Computed values

AuPdLaSr (Amm2, No. 38); r2SCAN; mean net atomic charge of Sr from Bader analysis 1.33 e; mean net atomic charge of La from Bader analysis 1.43 e; mean net atomic charge of Pd from Bader analysis -1.34 e; mean net atomic charge of Au from Bader analysis -1.42 e